First-principles data

crystal; system; method; remark; result
amorphous Si2N2O with 1.7 NH2, 3.4 OH and 3.4 NH per nm²; etch step (*N)(*O)2Si(NH2) + HF(g) + H2O(g) → (*O)2SiF(NH2) + *NH + H2O(g) (HF breaking the Si-N back bond, with H2O as the proton's relay), at the Si that starts bonded to O at 1.63, O at 1.64, N at 1.71 and N at 1.72 Å, whose 1.72 Å bond breaks, 1.18 nm² cell; r2SCAN+rVV10; "not checked against measurements; its edge-sharing tetrahedra may be unusually reactive; one patch of a glass that a learned potential made; one site of one small amorphous model; the surface is metastable, as it has a lower form"; "energy of the separated products relative to the separated reactants -0.68 eV; E(adsorbed products) − E(separated reactants) -1.28 eV; desorption energy of the gas-phase product 0.60 eV"
CF2C(OH)CHC(CF3)OH* → CF3C(O)CHC(CF2)OH* + H* step on the (001) face of Al/Cu-terminated η2-CuAl, indexed with b < c < a; -; rev-vdW-DF2; not checked against measurements; ΔEr (each adsorbed species calculated separately) -0.63 eV
the reaction Rh(C2H4)2(acac)* → Rh(CH3C(O)CHC(CH2)O)(C2H4)2* + H* on Rh(100); acac: acetylacetonate; r2SCAN+rVV10//rev-vdW-DF2; this method puts whole depositions too far uphill; ΔEr (each adsorbed species calculated separately) -0.60 eV
Al(C2H5)3Cl* → Al(C2H5)3* + Cl* on D0₂₃-ZrAl3(110), Al-terminated; -; r2SCAN+rVV10//rev-vdW-DF2; this method puts whole depositions too far uphill; ΔEr (each adsorbed species calculated separately) -0.58 eV
α-cristobalite SiO2(101) with 4.9 single Si-OH groups per nm²; "reaction O-MoCl4* + H2O2 → O-MoCl3(OOH)* + HCl (co-reactant's ligand exchange; following O-H* + MoCl5 → O-MoCl4* + HCl; the grafted Mo is bonded to one O of the surface), 1.63 nm² cell"; HSE06-D3(BJ)//r2SCAN+rVV10 with a ωB97M-V cluster correction; "not checked against measurements; other bonds change too"; "overall reaction energy, from separated reactants to separated products 0.19 eV; reaction energy to the adsorbed product state, referenced to the separated reactants, before desorption -0.18 eV; desorption energy of the gaseous product 0.37 eV"
amorphous InGaZnO4; reaction Ga-O + NH3 → Ga-NH2 + H-O of one molecule with one Ga-O bond, lowest found in a search over such bonds; r2SCAN on r2SCAN+rVV10 geometries; "the same calculation in r2SCAN+rVV10 missed its lab check on reaction energies; a learned potential made the glass; the search is unsure in glasses with a metal; the attacked bond doesn't fully break; includes a lasting rearrangement of the glass"; reaction energy relative to the gas-phase molecule and the pristine glass (negative = exothermic) 0.12 eV
bare InP(110); "etch step *PH2 + *PH → *P + PH3(g) (PH3 forming from PH2 and a neighbouring PH; once the site has reacted with 3 HF), 1.47 nm² cell"; r2SCAN+rVV10; "not checked against measurements; other bonds change too; the initial surface may have a lower form; the reference surface relaxed to a lower form"; reaction energy (to separated products), optimal site found 1.27 eV
H transfer to the surface (SiH2Cl2* → SiHCl2* + H*) on the Si-terminated NbSi2(10-12) slab with a preadsorbed I layer of 5.2 atoms nm⁻²; 1.53 nm² cell; optB88-vdW//rev-vdW-DF2; "not checked against measurements; the surface itself rearranges"; ΔEr (each adsorbed species calculated separately) -0.30 eV
the reaction SiH3CH3* → CH3* + SiH3* on Ni/Si-terminated NiSi(111) precovered with 6.9 Cl per nm²; 1.16 nm² cell; r2SCAN+rVV10//rev-vdW-DF2; "not checked against measurements; the layer rearranges into a higher form than its reference, and a lower one may exist"; ΔEr (each adsorbed species calculated separately) -0.17 eV
dissociation of adsorbed Al(N(CH3)2)Cl into adsorbed AlCl and N(CH3)2 on Al-terminated Ni2Al3(10-11); -; optB88-vdW//rev-vdW-DF2; this method puts whole depositions too far uphill; ΔEr (each adsorbed species calculated separately) -0.17 eV
Rh(CO)2* → Rh(CO)* + CO* over RhAl(110) terminated by Al and Rh, Al(CH3) precoverage 5.9 nm⁻²; 1.01 nm² cell; optB88-vdW//rev-vdW-DF2; "this method puts whole depositions too far uphill; the layer rearranges into a higher form than its reference, and a lower one may exist"; ΔEr (each adsorbed species calculated separately) -0.59 eV
H-elimination step cyclo[CH(CH2CH3)CH2CH2CH2CH2]* → cyclo[C(CH2CH3)CH2CH2CH2CH2]* + H* on an Ir(100) slab; -; RPBE//rev-vdW-DF2; not checked against measurements; ΔEr (each adsorbed species calculated separately) 0.28 eV